Calculated properties

At the PBE0-D3(BJ)//ωB97X-D3(BJ) level, the removal of one iodine atom from an isolated IrI(CO)2 molecule to leave Ir(CO)2 (remark: not checked against measurements; includes a large, rough spin-orbit shift) shows a BDE at 0 K of 2.91 eV. According to DD-RSH-CAM, interstitial N in GeAsSe (space group Pnna) (remark: a lower state may be missing; this method missed its lab check on levels) has an emission FWHM at room temperature for hole capture in charge state -1 of 0.28 eV. According to DFT-HSE06, Ag in an interstitial position (Ag_i) in monoclinic HfO2 (space group P21/c, monoclinic) (total magnetic moment 1 μB for q = +2 and 0 μB for q = +1) (remark: other motions may carry the capture; one vibration describes it poorly; such barriers missed their lab check, and real ones can be far lower) has a Marcus barrier for electron capture in charge state +2 of 1.33 eV. At the DFT-HSE06 level, an O DB back-bonded to one Si near SiO2/Si(001), structure model 2 (3.8 Å deep in a-SiO2, measured from interface 2) (remark: one site in one model; its depth differs with its charge) shows a spin-only total magnetic moment of the supercell, charge state -1 of 0.00 μB, an O–Si bond length, the shortest bond of the O atom, in charge state -1 of 1.589 Å and an IAO-based partial atomic charge on O at total charge -1 of -0.98 e. According to LDA on r²SCAN+rVV10 geometries, a free-standing (001) film of 6 cation layers cut from polar orthorhombic (Pca21) HfO2 (polar axis c, 1×2 cell, with 2 × (OH⁻ added on the positive face and H⁺ added on the negative face), doped with 1 Be for Hf and 1 O vacancy per 52 Å² cell, dopants in the outermost cation layer at the polarization's negative face) (remark: the same calculation in r2SCAN+rVV10 missed its lab check; includes a lasting rearrangement of the host; the doped film is only metastable with the dopants in the middle) has a segregation energy from the film's middle (negative if favorable) of -2.070 eV per Be. According to rev-vdW-DF2//r²SCAN+rVV10, initially bare anatase TiO2(101), after adsorbing 0.9 HBr per nm² (1.16 nm² cell) has a change in vacuum level on surface modification, aligned to the potential in the slab interior of 0.30 eV. At the PBEsol ΔSCF on r²SCAN+rVV10 geometries level, a C atom (bonded to 3 H and Al; one of 2 alike) of intact adsorbed AlHMe2 on amorphous Al2O3 with 7.2 OH per nm² (coverage 0.90 per nm²) (remark: not checked against measurements; one small patch, and a learned potential made the glass; the surface is metastable, as it has a lower form; a bond of the surface opens) shows a core-level C 1s binding-energy shift (relative to C bonded to 3 H and Al in gaseous AlHMe2) of -1.48 eV. According to HSE06 on r²SCAN geometries, a Ga atom (with a share of the trapped electrons; neighbours O at 1.89, 1.95 and 2.02 Å; nearest metal Zn at 2.52 Å; 1.55 Å from the defect) at an O vacancy (charge 0; the missing O was bonded to 1 Ga and 3 Zn; nearest metals Zn at 1.5 Å, Ga at 1.5 Å, Zn at 2.0 Å, Zn at 2.3 Å and Zn at 3.4 Å) in non-crystalline In–Ga–Zn oxide with [In]:[Ga]:[Zn] = 1:3:6 (remark: such values missed their lab check; a learned potential made the glass) has a ⁷¹Ga quadrupole coupling constant (C_Q) of -19.2 MHz and a quadrupolar asymmetry parameter ηQ of 0.36. At the PBE0-D3(BJ) level, the gas-phase reaction Rh(MeCp)(chd) → Rh(cyclo[CH2CHCHCHCHCH]) + MeCpH (MeCpH: 1-methylcyclopentadiene, chd: 1,3-cyclohexadiene) (remark: the same calculation in ωB97M-V missed its lab check on main-group barriers; the saddle lies below the separated products) shows a ΔH‡_298 (single step) of 279.9 kJ mol⁻¹ and a ΔS‡ at 298 K and 1 bar for one step of 1 J/(mol K). At the r²SCAN+rVV10 level, H adatom on a freestanding 1T-phase PtSe2 monolayer (remark: not checked against measurements) shows a defect formation energy in the neutral charge state, with the chemical potential set by H2 gas of 0.93 eV. According to DFT-HSE06, wurtzite GaN with Ca on 12.5% of the cation sites and compensating vacancies on 4.17% of the N sites (stress-free, one quasi-random Ga42Ca6N46 cell) (remark: the same calculation in r2SCAN+rVV10 missed its lab check) has a basal-plane high-frequency permittivity ε∞,11, 3 ∥ c of 5.42 and an optical dielectric constant along the c-axis of 5.53. According to harmonic transition-state theory on r²SCAN+rVV10//rev-vdW-DF2, SiI2CH3(ads) → SiICH3(ads) + I(ads) on Si-terminated Mo3Si(110) (remark: the same calculation in rev-vdW-DF2 missed its lab check on barriers) has a log10 k_fwd (s⁻¹) at 200 °C of 10.9, a log10 k_fwd (s⁻¹) at 300 °C of 11.2, a log10 k_fwd (s⁻¹) at 400 °C of 11.5 and a 300 °C reverse rate constant per site at unit coverages, log10(k/s⁻¹) of 10.7. In the lab, ZnTe (F-43m) shows a defect level above the valence band of 1.4 eV (for Cr, acceptor (-/0), substitutional on cation site). According to DFT-HSE06, Cr incorporated on the Zn sublattice (Cr_Zn) in ZnTe (remark: spin-orbit coupling matters here, and is left out; less sure for a partly filled d or f shell; this method missed its lab check) has a (0/-1) charge transition level above the VBM of 1.27 eV and a (0/-1) charge transition level below the CBM of 1.05 eV. At the r²SCAN-D4//ωB97X-D3(BJ) level, the gas-phase dissociative electron attachment e⁻ + MeCH=NH → CH2CHNH⁻ + H (parent molecule: ethanimine) (remark: not checked against measurements) shows a reaction threshold energy from thermochemistry at 0 K of 2.59 eV. According to PBE0-D3(BJ) on r²SCAN+rVV10 geometries, the reaction Si-H + HF → Si-F + H2 of one molecule with one Si-H bond in amorphous hydrogenated silicon carbonitride (a-SiCN:H) containing 21 at.% hydrogen (Si46N32C26H28 model) (at one 1.49 Å bond picked as typical, with the attacked Si bonded to H at 1.49, N at 1.87, C at 1.88 and C at 1.98 Å, and the leaving H to 1 Si) (remark: the same calculation in r2SCAN+rVV10 missed its lab check on reaction energies; the glass is a bond-switching model; this glass's gap and easiest reactions may be those of defects) has a final-state energy relative to the free reactant molecule and pristine glass (by-product in the gas phase, negative if exoergic) of -1.32 eV. At the optB88-vdW//rev-vdW-DF2 level, a surface-bound CH layer on (010)-oriented ScSi with scandium–silicon termination (unit cell with c < a < b) (simulation cell of 1.16 nm² in the surface plane) (remark: not checked against measurements; the program warned about an electronic state) shows a mean reaction energy per adsorbate for forming the adlayer from CH4(g) and H2(g), at 0.9 nm⁻² of 1.29 eV, a mean reaction energy per adsorbate for forming the adlayer from CH4(g) and H2(g), at 3.4 nm⁻² of 1.33 eV, a mean reaction energy per adsorbate for forming the adlayer from CH4(g) and H2(g), at 5.2 nm⁻² of 1.30 eV, a mean reaction energy per adsorbate for forming the adlayer from CH4(g) and H2(g), at 6.9 nm⁻² of 1.32 eV, a mean reaction energy per adsorbate for forming the adlayer from CH4(g) and H2(g), at 7.7 nm⁻² of 1.31 eV and a mean reaction energy per adsorbate for forming the adlayer from CH4(g) and H2(g), at 8.6 nm⁻² of 1.36 eV. At the ωB97M-V/C-PCM//B3LYP-D4 level, the aqueous cleavage of the Si-H bond of SiF3-H by OH⁻ (3 further explicit waters, etchant at 1 mol/L, associative path) (remark: this method missed its lab check) shows a relative Gibbs energy of the pre-reactive complex (25 °C, separated reactants as zero) of 36.5 kJ mol⁻¹, a ΔG(INT) vs. separated reactants (adduct, 25 °C) of -83.0 kJ mol⁻¹, a Gibbs energy of the second transition state relative to the separated reactants (Si-O forms, Si-H breaks and 3 H transfers, 25 °C) of 26.4 kJ/mol and a ΔGPC relative to isolated reactants (T = 25 °C) of -172.5 kJ mol⁻¹. According to LAK on r²SCAN geometries, Zr-doped SnO2 (P42/mnm, 2.08% of Sn sites substituted, 5.7×10²⁰ cm⁻³) (periodically repeated neutral dopants, lattice constants fixed at the undoped r2SCAN values, no SOC) (remark: not checked against measurements) has a computed EC − EV of the undoped host of 2.185 eV and a computed gap between occupied and unoccupied bands of the doped supercell at the sampled k-points of 2.274 eV. At the CCSD(T)//ωB97X-D3(BJ) level, the electron-induced heterolytic cleavage TaH2Cl3 → TaH2Cl2⁺ + Cl⁻ in the gas phase (remark: not checked against measurements) shows a reaction threshold energy from thermochemistry at 0 K of 8.34 eV. At the optB88-vdW//rev-vdW-DF2 level, the reaction Pt(MeCp)(CH3)3* → Pt(MeCp)(CH3)2* + CH3* on Si-terminated PtSi(011) (axes b < a < c) precovered with 3.8 N(CH3)2 per nm² (simulation cell of 1.58 nm² in the surface plane) (remark: the same calculation in rev-vdW-DF2 missed its lab check on clean surfaces' barriers) shows an activation energy from the adsorbed reactant of 0.59 eV and an ETS − E(gas-phase reactant) of -0.12 eV. According to r²SCAN on r²SCAN+rVV10 geometries, Nb-substituted 2H-WSe2 (P63/mmc, 4.17% of W replaced, N_Nb = 6.7×10²⁰ cm⁻³) (layered crystal in bulk form, neutral dopant superlattice, r2SCAN+rVV10 cell parameters of the undoped host, SOC excluded) (remark: not checked against measurements) has a rigid-band Fermi energy measured downward from the valence band edge of the dopant-free host at matched hole density of 0.294 eV and a density of states at EF with the host bands unperturbed and EF shifted to give the same hole concentration of 5.3e+21 per eV per cm³. At the DFT-r2SCAN level, a Ga atom (bonded to 4 O at 1.83 to 1.87 Å) in InGaZnO4 (amorphous, low density, 4.75 g/cm³) (quenched, defect-free, sample ID 3) (remark: such values missed their lab check; a learned potential made the glass) shows a ⁷¹Ga quadrupole coupling constant (C_Q) of -11.2 MHz and a quadrupolar asymmetry parameter ηQ of 0.89. According to r²SCAN+rVV10, BF3 adsorbed on freestanding graphene (associative (non-dissociative) adsorption at 0.77 nm⁻²) has a surface distortion energy of 0.00 eV, an adsorbate deformation energy of 0.00 eV, an interaction energy of adsorbate and substrate frozen in their adsorbed geometries of -0.27 eV, a non-local van der Waals contribution to the adsorption energy of -0.15 eV, a ΔE_ZPE on adsorption of 0.01 eV and a highest harmonic wavenumber of the adsorbate of 1445 cm^-1. According to scalar-relativistic r²SCAN, an isolated pair of neutral O and Bi atoms (lowest electronic state found, positive if the Bi end is positive) has a permanent dipole moment (PDM) at R = 1.8 Å of 3.36 D. At the r²SCAN+rVV10//rev-vdW-DF2 level, the elementary step CCHCHCCHCO* + * → CHCCHCHC* + CO* on Rh(211) (remark: the same calculation in rev-vdW-DF2 missed its lab check; the slab's lower magnetic state isn't used) shows an activation energy from the adsorbed reactant of 0.63 eV. At the transition-state theory on r²SCAN+rVV10 level, isopropanol adsorbed on clean (0001) surface of ruthenium (lateral cell area: 1.01 nm²) shows an Arrhenius activation energy of molecular desorption at 250 °C of 1.02 eV, a log10(ν_des / s⁻¹) for desorption of the intact molecule at 250 °C of 16.6, a decadic logarithm of the molecular desorption rate constant in s⁻¹ at 150 °C of 4.5, a decadic logarithm of the molecular desorption rate constant in s⁻¹ at 250 °C of 6.8, a decadic logarithm of the molecular desorption rate constant in s⁻¹ at 350 °C of 8.4 and a decadic logarithm of the molecular desorption rate constant in s⁻¹ at 450 °C of 9.5. At the ωB97M-V/SMD//B3LYP-D4 level, the second intermediate in the aqueous cleavage of the Si-Ge bond of Si(OSiH3)2(GeH3)-GeH3 (a cluster model of SiGe under its native oxide) by OH⁻ (3 further explicit waters, etchant at 1 mol/L, associative path; at this point: with the bond broken and a new group on the center) shows a charge of the central Si in Knizia's intrinsic atomic orbital scheme of 1.55 e and a charge of the departing Ge atom in the intrinsic atomic orbital basis of -0.42 e. At the ωB97M-V/C-PCM//B3LYP-D4 level, the aqueous cleavage of the Sc-N bond of Sc(OH)2(H2O)-NHSc(OH)2(H2O) (a cluster model of ScN) by H2O2 (keeping its O-O bond) (3 further explicit waters, etchant at 1 mol/L, a path on which the metal first binds the new group) (remark: this method missed its lab check; includes the metal's uptake of water; the metal may hold too few waters; forms with a further bridge, which can be much lower, were left out) shows a relative Gibbs energy of the pre-reactive complex (25 °C, separated reactants as zero) of -63.6 kJ mol⁻¹, a Gibbs free energy of the first transition state (Sc-O bond formation) relative to the separated reactants at 25 °C of -59.2 kJ mol⁻¹, a relative Gibbs energy of intermediate 1 (bond intact, new group other than H2O on the metal center, 25 °C, separated reactants = 0) of -85.2 kJ mol⁻¹, a G(TS2) − G(separated reactants) for H transfer at 25 °C of -76.3 kJ mol⁻¹, a Gibbs free energy of the second intermediate (bond intact, new non-water ligand on the metal) relative to the separated reactants at 25 °C of -96.7 kJ mol⁻¹ and a free energy of the third transition state (Sc-N bond breaking with hydrogen transfer) with respect to the isolated reactants at 25 °C of -29.8 kJ mol⁻¹. At the r²SCAN + T-matrix and Boltzmann transport level, H incorporated on the Sb sublattice (H_Sb) in AlSb (charge state -2, off-site H (interstitial–vacancy-like), free-carrier scattering neglected, defect concentration 1×10²⁰ cm⁻³) (remark: this method missed its lab check on dopants that give free carriers; the defect's scattering is probably a little low; rough, as an atom is too loosely held to be harmonic) shows an average phonon-defect relaxation rate 1/τ at 0.5 THz, force-constant change only of 6.4 ns⁻¹, an average phonon-defect relaxation rate 1/τ at 1 THz, force-constant change only of 340 ns⁻¹, an average phonon-defect relaxation rate 1/τ at 1.5 THz, force-constant change only of 96 ns⁻¹, an average phonon-defect relaxation rate 1/τ at 2 THz, force-constant change only of 88 ns⁻¹ and an average phonon-defect relaxation rate 1/τ at 3 THz, force-constant change only of 98 ns⁻¹. According to r²SCAN+rVV10, the reaction N-SiH2(NEt2)* + N → N-SiH2(NEtCHMe)* + NH (hydrogen abstraction by a radical; following N-H* + SiH2(NEt2)2 → N-SiH2(NEt2)* + HNEt2; the grafted Si is bonded to one NH of the surface) on β-phase Si3N4(0001) at coverages of 6.0 NH2 nm⁻² and 6.0 NH nm⁻² (periodic cell with a 1.50 nm² cross section) has a highest occupied level of the slab relative to the vacuum level after the reaction and removal of any gaseous product of -3.14 eV, an E_LUMO of the reacted slab vs. vacuum (any gas-phase product removed) of -0.93 eV and a Δμz per cell (z outward, surface after the step minus surface before, any gaseous product removed) of -0.15 e Å. According to B2GP-PLYP-D3(BJ)//ωB97X-D3(BJ), formation of the SiH3⁺ fragment ion via e⁻ + B(SiH3) → B + SiH3⁺ + 2e⁻ in the gas phase (remark: not checked against measurements; a structure keeps a stray imaginary mode) has a reaction threshold energy from thermochemistry at 0 K of 10.44 eV. According to r²SCAN with semicore states, an O atom (bonded to 2 In and 1 Ga at 1.94 to 2.12 Å) in amorphous oxide of In and Ga in the atomic ratio 3:1 (quenched, defect-free, sample ID 4) (remark: such values missed their lab check; a learned potential made the glass) has a ¹⁷O quadrupole coupling C_Q (eQV_zz/h) of 4.82 MHz.